Formula, System, Theory, Remark, Bond length O-Zr [Å], Bond length O-Zr (to the adsorbate) [Å], Hydrogen-bond length from H to its acceptor (accepted from O) [Å]
hydroxylated m-ZrO2(-111) slab with 4.5 bridge-bonded OH per nm² of surface, "surface O atom (bonded to Zr, and to Zr of the adsorbate; accepting an H bond from O; 0.4 Å above the adsorbate-free surface's top heavy atom) beside the adsorbed product of the step O-Zr(NMe2)3* + H2O → O-Zr(NMe2)2(OH)* + HNMe2 (earlier: Zr(NMe2)4 binds at O-H and loses NMe2 as HNMe2), coverage 0.75 × 10¹⁴ cm⁻²", r2SCAN+rVV10, the product may have lower forms, 2.10, 1.90, 2.08